First-principles data

At the PBE0-D3(BJ) level, the gas-phase reaction GaF2(OH) → GaF(OH) + F shows a Ga-F distance to the leaving ligand in the reactant of 1.730 Å, a total Wiberg-Mayer bond order to the leaving ligand of 0.70, a relaxed force constant of the bond that breaks of 438 N/m, a Bader charge on the leaving ligand in the reactant of -0.71 e and an electronic dissociation energy to unrelaxed fragments of 503 kJ/mol.

According to rev-vdW-DF2, CHC adsorbed on Al/Sc-terminated Al3Sc(111) (remark: this method missed its lab check) has a formation energy (against CH4(g) and H2(g)) of 2.96 eV.

At the PBEsol level, a supported Sn_2 cluster on hydroxylated α-Al2O3(0001) at a bridging-OH density of 15.3 nm⁻² (lowest-lying isomer found, unreacted with the support) (remark: the same calculation in r2SCAN+rVV10 missed its lab check) shows a binding energy per atom against isolated adatoms (positive if bound) of 0.93 eV and an energy to detach one atom as an isolated adatom of 1.87 eV.

According to rev-vdW-DF2, the reaction NiCp2* + H* → Ni(Cp)* + CpH* on Si-terminated NiSi2(111) (remark: this method missed its lab check; the path may rise further; only an estimate, as no saddle converged) has an activation barrier from the separately adsorbed reactants of 0.64 eV.

At the ωB97M-V//r2SCAN+rVV10 level, the etch step (*Ge)(*Si)(*SiH)SiH + H2O2(g) → (*Si)(*SiH)SiH(OH) + *Ge(OH) (H2O2 breaking the Si-Ge back bond; Ge in place of one of the site's Si neighbours) on Si(100)-(2×1) surface with every surface dimer terminated by one H per atom (1.18 nm² slab cell) (remark: not checked against measurements) shows an adsorption energy before reaction (negative if bound) of -0.30 eV and a reaction energy (from the separated reactants to the product) of -3.72 eV.

According to rev-vdW-DF2, the band of the O-H stretch of hydrogen-bonded OH bonded to two Hf (the lower in wavenumber of 2 such; one mode per cell) at the reacting site after the step O-H* + WF6 → O-WF5* + HF on hydroxylated monoclinic HfO2(-111), with 2.3 terminal OH and 2.3 bridging OH per nm² (1.3 nm² cell) (remark: such values missed their lab check in r2SCAN+rVV10; the product may have lower forms) has a harmonic wavenumber of 3183 cm-1.

According to PBE0-D3(BJ)//ωB97X-D3(BJ), the gas-phase dissociative ionization e⁻ + YI3 → YI2⁺ + I + 2 e⁻ (remark: not checked against measurements) has a thermochemical threshold energy at 0 K of 10.29 eV.

According to HSE06 + Boltzmann transport with a constant mean free path, HfOsSi (space group Ima2) (r2SCAN structure, axes c < a < b) (remark: the same calculation in r2SCAN missed its lab check; so anisotropic that a polycrystal's value can lie far from the mean) has an apparent carrier density from the size of the mean Hall coefficient at 295 K of 1.22 ×10²² cm⁻³ and a Hall mobility at 295 K per nm of mean free path of 1.39 cm²/(V s).

According to PBEsol, perovskite CaZrO3 ((110) film at 0% biaxial strain, space group P-1, pseudocubic axes a ≤ b, single domain at 0 K and fixed strain) (remark: not checked against measurements) has a permittivity between fields of ±1 MV/cm (normal to the film) of 51.5, a polarization induced by 1 MV/cm (normal to the film) of 4.47 μC/cm² and an energy density stored at 1 MV/cm (normal to the film) of 2.21 J/cm³.

At the r2SCAN+rVV10//rev-vdW-DF2 level, the reaction TiCl4* + H* → TiCl3* + HCl* on Si-terminated TiSi(210) (axes b < c < a) (remark: the same calculation in rev-vdW-DF2 missed its lab check) shows an activation barrier from the separately adsorbed reactants of 1.46 eV.

According to r2SCAN-D4//ωB97X-D3(BJ), the gas-phase ion-pair formation e⁻ + GaMe2(AsH3) → GaMe(AsH3)⁺ + CH3⁻ + e⁻ (remark: not checked against measurements) has a thermochemical threshold energy at 0 K of 8.59 eV.

At the ωB97M-V//ωB97X-D3(BJ) level, the gas-phase fragmentation of IrO2I⁺ to O⁺ and neutral IrOI (remark: not checked against measurements; includes a large, rough spin-orbit shift; a ground state's spin is unsure; spin-contaminated) shows a dissociation energy at 0 K of 8.94 eV.

According to rev-vdW-DF2, N(CH3)2(a) → CH3NCH2(a) + H(a) on the Al-terminated (001) face of θ-CuAl2 (remark: the barrier may be too low, as DFT didn't follow the whole path) has a C-H distance in the transition state (breaking bond) of 1.99 Å, a magnitude of the transition state's imaginary frequency (rigid slab) of 158 cm-1, a net Bader charge on the adsorbate in the transition state of -0.91 e and a zero-point correction to the forward barrier of -0.14 eV.

According to rev-vdW-DF2, Al(CH3)Cl adspecies on the Al termination of Al3Ti(110) (remark: this method missed its lab check) has a formation energy (against Al(s), CH4(g), HCl(g) and H2(g)) of -1.67 eV.

According to HSE06 on r2SCAN geometries, an O atom (of a hydroxyl; neighbours In at 2.23 Å (which has 6 O), In at 2.35 Å (6 O), In at 2.41 Å (6 O); H at 0.971 Å; 0.97 Å from the defect) at interstitial H (charge +1; as a hydroxyl; nearest metals In at 2.5 Å, In at 2.6 Å, In at 2.6 Å, In at 2.9 Å and In at 3.1 Å) in amorphous In-Ga-Zn-O (In:Ga:Zn = 10:1:1) (remark: such values missed their lab check; a learned potential made the glass) has a quadrupole coupling C_Q of ¹⁷O of -6.38 MHz and a field-gradient asymmetry η of 0.46.

According to r2SCAN, RuAl (space group Pm-3m) (in shear on (112) along [11-1], other stresses relaxed) (remark: run without spin, though a magnetic state lies lower at the highest stress; past the first instability in r2SCAN) has a lowest phonon frequency (over a small supercell's wavevectors without the translations, negative if imaginary, at 21% shear strain) of -1.93 THz and a lowest phonon frequency (over a small supercell's wavevectors without the translations, negative if imaginary, at 24.5% shear strain) of -3.37 THz.

According to rev-vdW-DF2, atomic I adsorbed on Ni/Si-terminated NiSi(010) (axes b < a < c) has a shortest bond from adsorbate I to surface Si of 2.70 Å and a shortest bond from adsorbate I to surface Ni of 2.78 Å.

According to harmonic transition-state theory on optB88-vdW//rev-vdW-DF2, the reaction SiC* → C* + Si* on Si-terminated TaSi2(10-12) (remark: the same calculation in rev-vdW-DF2 missed its lab check on barriers; the surface itself rearranges; the saddle has no imaginary mode on a rigid slab) has a log10 of the backward rate constant in s⁻¹ (300 °C, per site at unit coverages) of 10.3.

According to HSE06, an unsaturated bond on a Si atom bonded to three other Si atoms, close to the interface of HfSiO4 on Si(001) (0.7 Å into the silicon from its upper (001) interface with HfSiO4 (interface 1)) (remark: one site in one model; this method failed its lab check) has a vertical level above valence band of Si (charge +1 to 0) of 0.38 eV, a relaxation energy after the vertical transition (charge +1 to 0) of 0.27 eV and a mass-weighted displacement ΔQ between the charge states (+1/0) of 2.9 amu^½ Å.

According to transition-state theory on r2SCAN+rVV10 with PBEsol's prefactor, an Rh monomer at an A step, the kind with square microfacets, on Rh(111) (remark: this method missed its lab check on barriers; the slab's magnetism may be an artefact) has a rate per path of descending the step by a hop (25 °C) of 50 s⁻¹, a rate per path of descending the step by a hop (100 °C) of 6900 s⁻¹, a rate per path of descending the step by a hop (250 °C) of 1.9e+06 s⁻¹ and a rate per path of descending the step by a hop (400 °C) of 4.3e+07 s⁻¹.

According to RPBE//rev-vdW-DF2, MoO(CH2CHCH2)* → Mo(CH2CHCH2)* + O* on Mo(110) has an activation barrier from the adsorbed reactant of 0.82 eV.

At the r2SCAN level, stage-1 potassium graphitide (a is the shortest and c the longest lattice vector) shows a lattice constant a of 4.953 Å, a lattice constant b of 8.579 Å and a lattice constant c of 21.206 Å. Experiment gives KC8 (Fddd) a = 4.94, c = 21.345 Å (KC8 type, on the paper's own axes).

At the optB88-vdW//r2SCAN+rVV10 level, the reaction HfCp(NMe2)3 → C11H22HfN3* + H* (by C-H scission; HfCp(NMe2)3 = (cyclopentadienyl)tris(dimethylamido)hafnium) at a full inhibitor layer of hexafluoroacetylacetone (enol) (bound by Hhfac → C5HO2F6* + ½ H2; 2.7 per nm²) on bare copper(111) (in-plane cell area 1.48 nm²) (remark: not checked against measurements; an unconfirmed saddle; the inhibitors move aside, over an unknown barrier) shows a transition-state energy (relative to the separated reactants) of 0.51 eV, an activation barrier (from the adsorbed state) of 1.36 eV and a shift of the transition-state energy by the inhibitor (inhibited less uninhibited surface, each at its best site) of 1.05 eV.

At the optB88-vdW//rev-vdW-DF2 level, the elementary step cyclo[C(CHCH2)CHCHCHCH]* → cyclo[C(CHCH)CHCHCHCH]* + H* on the Ru(10-11) surface (remark: not checked against measurements) shows a reaction energy (each species adsorbed separately) of -0.18 eV.

According to r2SCAN+rVV10, polar α-In2Se3-type monolayer Ga2Se3 covered with a monolayer of BN (√7×√7 on √3×√3 cells, rotated by 11°, the polar layer strained to fit, as the polar layer's dipole switches from away from BN to toward it) (remark: not checked against measurements) has a change in energy of 0.47 meV/Å², a change in the electrostatic potential step (vacuum above minus below) of 2.458 V and a change in the mean electrostatic potential at BN's atoms relative to the polar layer's of 1.204 V.

At the HISS level, a Si dangling bond (backed by three O) with added Cl near the interface of SiO2 on Si(110) (4.3 Å from interface 2 on the amorphous SiO2 side) (remark: one site in one model; the site was built around H, so may be tight; a lower structure may be missing; not checked against measurements) shows a binding energy (positive if bound) relative to a free Cl atom (charge 0 before and after) of 4.76 eV, a binding energy (positive if bound) relative to a free Cl atom (Fermi level at the VBM of Si) of 3.68 eV, a binding energy (positive if bound) relative to a free Cl atom (Fermi level at mid-gap of Si) of 4.38 eV and a binding energy (positive if bound) relative to a free Cl atom (Fermi level at the CBM of Si) of 4.76 eV.

At the r2SCAN+rVV10//rev-vdW-DF2 level, the dissociation of adsorbed Ta(CH3O)N into adsorbed Ta(CH3O) and adsorbed N on the N-terminated (10-11) surface of ε-TaN (remark: this method puts whole depositions too far uphill) shows a reaction energy (each species adsorbed separately) of 0.97 eV.

According to r2SCAN+rVV10, the reaction O-Si(OEt)3* + H → O-Si(OEt)2(OCHMe)* + H2 (hydrogen abstraction by a radical; following O-H* + Si(OEt)4 → O-Si(OEt)3* + EtOH; the grafted Si is bonded to one O of the surface) on α-cristobalite SiO2(101) with 4.9 single silanols per nm² (1.63 nm² cell) has a highest occupied level of the slab (before the step, relative to vacuum) of -7.14 eV, a lowest unoccupied level of the slab (before the step, relative to vacuum) of -1.09 eV and a change in the cell's outward dipole (at the transition state, from the surface before the step) of -0.24 e Å.

At the LAK ΔSCF on r2SCAN geometries level, an O atom (neighbours Zn at 1.85 Å (which has 3 O), Ga at 1.90 Å (5 O), Ga at 1.95 Å (4 O); 3.53 Å from the defect) at an O vacancy (charge 0; the missing O was bonded to 1 In, 1 Ga and 1 Zn; nearest metals Ga at 1.5 Å, In at 1.9 Å, Zn at 3.0 Å, Zn at 3.4 Å and Zn at 3.7 Å) in a-InGaZnO4 at a low density of 5.24 g/cm³ (remark: not checked against measurements; a learned potential made the glass) shows a core-level O 1s binding-energy shift (relative to its element's mean in the defect-free film) of 0.57 eV.

According to HSE06 on r2SCAN geometries, tin interstitial in hydrogenated SiCN glass, 39 at.% hydrogen (q = +2, E_F = E_g/2 above the VBM, average of the lowest-energy sites of all cells) (remark: not checked against measurements; the glass is a bond-switching model; the glass settled further in some cells) has a solution energy (against a free Sn atom) of 0.22 eV.

At the HSE06 at r2SCAN's lattice level, the H–Ca complex (H_i–Ca_Ga) in beta-gallium sesquioxide (space group #12) (charge 0, at a 6-fold site of Ga, C1 symmetry, local vibrational mode: the 2nd highest of 3, a bend or wag of H across its bond to O) shows a harmonic wavenumber (80-site cell, one k-point) of 1324 cm-1.

At the HSE06 level, a P substitutional on O (PO) in quartz-type germanium(IV) oxide (remark: not checked against measurements) shows a zero phonon line (hole capture at charge -1) of 4.36 eV, a relaxation energy (hole capture at charge -1) of 1.15 eV, a mean phonon energy (hole capture at charge -1) of 53 meV, a lower bound on the Huang Rhys factor (hole capture at charge -1) of 21.6, a classical barrier to nonradiative capture (hole capture at charge -1) of 2.24 eV and an emission peak if radiative (hole capture at charge -1) of 3.21 eV.